Computed values

compound	case	functional	remark	result
amorphous gallium zinc oxide with an atomic Ga:Zn ratio of 5:1	Ga atom (bonded to 4 O at 1.80 to 1.98 Å), defect-free, quenched sample 2	LAK on r2SCAN geometries	such values missed their lab check; a learned potential made the glass; the sign means little, as η is near 1	C_Q (e²qQ/h) of ⁷¹Ga 24.9 MHz
N on O's site in amorphous In-Ga oxide (In:Ga = 1:1)	at an O site originally bonded to Ga at 1.82 Å, Ga at 2.01 Å, In at 2.16 Å, In at 2.20 Å	HSE06	a learned potential made the glass; not checked against measurements, and a related check on crystals missed; one site in one model; includes a lasting rearrangement of the glass	reaction energy for filling the oxygen vacancy with ½N₂ (charge state 0 → -1, Fermi level at the CBM, negative if favorable) 0.84 eV; reaction energy for filling the oxygen vacancy with ½N₂ (charge state +2 → -1, Fermi level at the CBM, negative if favorable) 1.42 eV
amorphous InGaZnO4 of low density (4.75 g/cm³)	O atom (bonded to 2 In and 1 Zn at 1.89 to 2.23 Å), defect-free, quenched sample 6	HSE06 on r2SCAN geometries	such values missed their lab check; a learned potential made the glass	¹⁷O quadrupole coupling constant (C_Q) 5.23 MHz
gas-phase reaction TeH(CF3) → Te + CHF3	-	PBE0-D3(BJ)	-	imaginary frequency of the transition state (absolute value) 839 cm-1; length of the Te-H bond being cleaved at the first-order saddle point 1.736 Å; length of the Te-C bond being cleaved at the first-order saddle point 2.567 Å; d_TS(C-H), forming bond 1.383 Å